| Crystal | Space group | System | Method | Remark | Result | lab value |
|---|---|---|---|---|---|---|
| GaSb3S3Te3 | Pm | - | rev-vdW-DF2 | - | optical reflectivity at a wavelength of 589 nm 59.28 %; RI at 589 nm 4.405; k at 589 nm 3.749; RI at 193 nm 1.294; k at 193 nm 1.663 | - |
| Ag2MnSeO6 | R3 | on the lattice of Ag2MnTeO6 | GGA-PBEsol | - | optical reflectivity at a wavelength of 589 nm 33.88 %; RI at 589 nm 2.985; k at 589 nm 1.476; RI at 193 nm 1.933; k at 193 nm 0.992 | - |
| Pb2FeTaO6 | P4/mmm, #123 | - | MS2 | not the ground state; doubtful | optical reflectivity at a wavelength of 589 nm 26.24 %; RI at 589 nm 3.096; k at 589 nm 0.107; RI at 193 nm 2.001; k at 193 nm 1.909 | - |
| TiGe2 | Pnma, #62 | - | GGA-PBEsol | doubtful: the cells may differ in a second way, such as a distortion that only some of them made, so their differences needn't come from the stated change | optical reflectivity at a wavelength of 589 nm 54.91 %; RI at 589 nm 4.132; k at 589 nm 3.212; RI at 193 nm 1.147; k at 193 nm 3.078 | - |
| La2Ni4CuSi3 | P-4m2, #115 | under biaxial strain of -1.5% in the (110) plane, other dimensions fixed | GGA-PBEsol | - | optical reflectivity at a wavelength of 589 nm 53.72 %; RI at 589 nm 2.559; k at 589 nm 3.074; RI at 193 nm 1.600; k at 193 nm 1.994 | - |
| D022 NbPd3 | - | (001) in-plane biaxial strain of +2.4% | GGA-PBEsol | - | optical reflectivity at a wavelength of 589 nm 56.03 %; RI at 589 nm 5.279; k at 589 nm 2.933; RI at 193 nm 0.900; k at 193 nm 2.274 | - |
| YAu2SnAl | P4/nmm, #129 | in the unit cell of YAu2GaAl | r²SCAN | - | optical reflectivity at a wavelength of 589 nm 47.26 %; RI at 589 nm 2.858; k at 589 nm 2.607; RI at 193 nm 1.235; k at 193 nm 1.973 | - |
| Sc3Sn | Pm-3m, #221 | - | MVS | - | optical reflectivity at a wavelength of 589 nm 37.96 %; RI at 589 nm 2.900; k at 589 nm 1.868; RI at 193 nm 1.846; k at 193 nm 2.147 | - |
| γ-TeO2 | P212121, #19 | uniaxially strained by -1% along [001] | HSE06+BSE | - | optical reflectivity at a wavelength of 589 nm 16.38 %; RI at 589 nm 2.360 | unstrained TeO2 (phase not stated): refractive index 2.26 (at 633 nm, circularly polarised light) |
| Zr2Al3 | Fdd2, #43 | - | MS-B86bl | - | optical reflectivity at a wavelength of 589 nm 51.13 %; RI at 589 nm 3.384; k at 589 nm 2.912; RI at 193 nm 1.512; k at 193 nm 2.756 | - |
| CrSi2 | Fddd, #70 | [010]–[100] shear strain: +3.38% | GGA-PBEsol | - | optical reflectivity at a wavelength of 589 nm 47.84 %; RI at 589 nm 4.038; k at 589 nm 2.364; RI at 193 nm 2.087; k at 193 nm 3.975 | CrSi2 (P6222): refractive index 0.946 (at 163.1 nm, polycrystalline film, synchrotron ellipsometry) |
| LiMnSbO | Pmma, #51 | - | GGA-PBEsol | - | optical reflectivity at a wavelength of 589 nm 44.87 %; RI at 589 nm 3.144; k at 589 nm 2.375; RI at 193 nm 1.493; k at 193 nm 1.532 | - |